Calculated properties

HSE06 ΔSCF on r2SCAN geometries run on amorphous InGaZnO4 of low density (5.53 g/cm³), In atom (neighbours O at 2.05, 2.07, 2.18, 2.19 and 2.23 Å; nearest metal In at 3.14 Å; 2.35 Å from the defect) at an O vacancy (charge +2; the missing O was bonded to 3 In; nearest metals In at 2.3 Å, In at 2.4 Å, In at 3.0 Å, Ga at 3.5 Å and In at 3.6 Å) (remark: not checked against measurements; a learned potential made the glass; includes a lasting rearrangement of the glass; without the cell's charged background, about 0.2 eV higher per unit of positive charge) finished: ΔEB(In 3d) with respect to the pristine-film In average = 0.14 eV